compound  symmetry  system  method  remark  volume [A^3/atom]
rhombohedral KClF2  #166  -  DFT (r2SCAN)  -  23
tetragonal MgIn2ZrN4  #121  -  DFT (LDA)  -  15
Ga2AlN2P  Imm2  -  N12  doubtful: the cell isn't fully relaxed  13
PtO2  P63mc  +2% biaxial strain in the (0001) plane  rev-vdW-DF2  -  12